Simulation summary

A neutral Ge vacancy in Mn₅B₂Ge (Fmmm) (pure-element reservoirs, 32-atom supercell) was studied in MACE-MPA-0 (machine-learned potential), where its formation energy equals 1.79 eV.